First-principles data

Formula & Space group & Case & Method & Remark & Formation enthalpy [eV] \\
\hline
NpB$_6$ & P4/mmm, no. 123 & neutral boron-site vacancy (site 1 of 2), B-rich case, periodic cell with 28 atoms & r2SCAN & doubtful: it includes the strain energy of another functional's geometry & 3.25 \\